Q: What does GGA-PBEsol give for stannite-type Cu₂ZnGeTe₄ (-1.5% [100] uniaxial strain)?
A: The elastic strain energy is 0.832 meV atom⁻¹ and the σ (uniaxial, tension positive) is -0.653 GPa.

Task: estimate the r²SCAN result for NiAs-type NbS (P63/mmc) (-2% uniaxial strain along [1-100]).
Answer: density of states within about 0.2 eV of the Fermi energy 0.636 states/eV per atom, mean Fermi velocity ⟨vF⟩ 5.447 10⁵ m/s, elastic strain energy 3.132 meV atom⁻¹ and σ (uniaxial, tension positive) -3.450 GPa

Q: What does GGA-PBEsol give for MoP (Pnma)?
A: The formation energy per atom is -0.7 eV per atom.

Q: What does LDA give for Sr₂Y (R-3m)?
A: The density of states within about 0.2 eV of the Fermi energy is 2.108 states/eV per atom and the mean Fermi velocity ⟨vF⟩ is 1.502 10⁵ m/s.

Q: What does HSE06 give for ilmenite-type ZnTiO3 (R-3)?
A: The calculated bandgap is 4.8 eV.
As measured, it has a band gap of 3.1 eV.

Q: What does HSE06 give for Zr₄W (I4/m)?
A: The cell volume per atom is 22 Å³ per atom.

Q: What does LDA give for MnCo₂Al (Fm-3m)?
A: The mean Fermi velocity ⟨vF⟩ is 1.489 10⁵ m/s, the spin polarization ratio near the Fermi energy is 92.18 % and the maximum local spin moment is 2.502 μ_B.

Q: What does GGA-PBEsol give for Hg₅S₂Se₂Te (R3m)?
A: The minimum optical phonon frequency ω_min at the Γ point (imaginary modes negative) is 14.82 cm⁻¹.

Task: estimate the r²SCAN result for TaRhCoZn (I-4m2) (at 5 GPa).
Answer: cell volume per atom 13 Å³ per atom

Task: estimate the LDA result for CdBe4S2Se3 (Imm2) (-3% uniaxial strain along [010]).
Answer: calculated bandgap 1.7 eV

Task: estimate the PET-OMat-S (machine-learned potential) result for Fe₃GaAl₂ (P4/mmm) (-3.6% (001) biaxial strain).
Answer: cell volume per atom 12 Å³ per atom

Q: What does SOGGA give for CuSn (P6/mmm)?
A: The formation energy per atom is 0.0 eV per atom.

Task: estimate the SCAN0 result for KLiMgTe₂ (P3m1).
Answer: cell volume per atom 31 Å³ per atom

Task: estimate the r²SCAN result for Mg₃AgGa₂Al₃ (P-62m).
Answer: volumetric mass density 4.053 g/cm³, ⟨dNN⟩ 2.673 Å, lattice parameter a 6.780 Å and mean Ag-site bond distance (CN = 9) 2.709 Å

Q: What does GGA-PBEsol give for In₄Ga₃Sb₃As₄ (R3m)?
A: The cell volume per atom is 28 Å³ per atom.

Q: What does mBEEF give for Mo₃Rh₂Co (P-6m2)?
A: The density of states within about 0.2 eV of the Fermi energy is 0.950 states/eV per atom, the spin polarization ratio near the Fermi energy is -6.56 % and the maximum local spin moment is 1.186 μ_B.

Q: What does HSE06 give for AgCu5 (P4/mmm) (+1.5% uniaxial strain along [110], other dimensions held)?
A: The minimum optical phonon frequency ω_min at the Γ point (imaginary modes negative) is 69.24 cm⁻¹.

Task: estimate the vdW-DF2 result for CuNb₂Sb₃ (P-4m2).
Answer: cell volume per atom 22 Å³ per atom

Q: What does GGA-PBEsol give for SrCaPt₃Cu (R3m)?
A: The cell volume per atom is 18 Å³ per atom.

Q: What does PET-OMAD-S+D3(BJ) (machine-learned potential) give for ordered CdBr₁.₂₅Cl₀.₇₅ (Pm)?
A: The modulus of rigidity (Hill average) is 11.41 GPa, the modulus of elasticity (Hill average) is 29.65 GPa, the maximum zone-centre phonon frequency ω_max of the modelled cell is 219.1 cm⁻¹, the mixing energy relative to CdBr₂ and CdCl₂ in the R-3m structure is 2.893 meV atom⁻¹ and the ν (Hill average) is 0.299.

Q: What does HISS give for Al₂Se₅ (I4/m) (-0.5% (001) biaxial strain)?
A: The calculated min. direct gap is 2.841 eV.

Q: What does Stillinger-Weber (force field) give for CdZn₄Se₄Te (R3m) (at 2 GPa)?
A: The cell volume per atom is 24 Å³ per atom.

Task: estimate the GGA-PBEsol result for RaMgSbH (P3m1).
Answer: low-frequency dielectric constant 15

Task: estimate the HSE06 result for Ti₃MoIr₂ (Cmmm) (+1% (001) biaxial strain).
Answer: calculated bandgap 0.0 eV